| formula | theory | shear modulus [GPa] | Young's modulus [GPa] | Poisson ratio | density [g/cm³] | hydrostatic bulk modulus [GPa] | universal anisotropy index |
|---|---|---|---|---|---|---|---|
| antiperovskite Nd₃PbN | r²SCAN+rVV10 | 52.7 | 131 | 0.24 | 8.69 | 84.7 | 0.11 |